Calculated properties

Compound & Case & Method & Result \\
\hline
gaseous MoO2(NH2NH)(acac) & acac: acetylacetonate & ωB97X-D3(BJ) & electric dipole moment 6.95 D \\
gaseous Ga(SiHClCH3)(CH3)2 & - & ωB97X-D3(BJ) & electric dipole moment 2.40 D \\
gaseous Mo((CH3)3CN)2(HCOO)Cl & - & ωB97X-D3(BJ) & electric dipole moment 4.57 D \\
gaseous Co(CH3N(CH3)NH)Cl & - & ωB97X-D3(BJ) & electric dipole moment 5.69 D \\
gaseous Rh(SiH3)2(hfac)(CO) & hfac: hexafluoroacetylacetonate & ωB97X-D3(BJ) & electric dipole moment 0.89 D \\
gaseous Ta(NH2)4F & - & ωB97X-D3(BJ) & electric dipole moment 2.87 D \\
gaseous Si(CH3)3(OCH(CH2N(CH3)2)(CH3)) & - & ωB97X-D3(BJ) & electric dipole moment 1.81 D \\
gaseous Ni(NH2)2 & - & ωB97X-D3(BJ) & electric dipole moment 0.00 D \\
gaseous NbH3Cl2 & - & ωB97X-D3(BJ) & electric dipole moment 0.76 D \\
gaseous Ti(C10H24N2P)2(NMe2)2 (C10H24N2P has SMILES CN(C)P(=[N-])(C(C)(C)C)C(C)(C)C) & from the P21/c crystal, 4 f.u. per primitive cell & rev-vdW-DF2 & electric dipole moment 3.15 D; mean bond length ⟨d(Ti–N)⟩ 1.908 angstrom \\
gaseous Fe(C7H4F6P)2 & from the crystal with space group C2/c, 2 formula units per primitive cell & rev-vdW-DF2 & electric dipole moment 5.08 D; lowest harmonic vibrational frequency 12 cm⁻¹; mean bond length ⟨d(Fe–C)⟩ 2.039 angstrom \\
gaseous Pd(C11H21N2)(allyl) (C11H21N2 has SMILES CC(=CC(C)=NC(C)C)[N-]C(C)C) & from the P21/c crystal, 4 f.u. per primitive cell & rev-vdW-DF2 & electric dipole moment 0.69 D; mean bond length ⟨d(Pd–N)⟩ 2.087 angstrom; mean bond length ⟨d(Pd–C)⟩ 2.159 angstrom \\
gaseous Mo(NH2NH)F4 & - & ωB97X-D3(BJ) & electric dipole moment 4.94 D \\
gaseous Sc(SiH3)CpCl & - & ωB97X-D3(BJ) & electric dipole moment 3.96 D \\
gaseous NbH2(CH3O)Cp2 & - & ωB97X-D3(BJ) & electric dipole moment 2.58 D \\
gaseous W(CH3)4F2 & - & ωB97X-D3(BJ) & electric dipole moment 2.05 D \\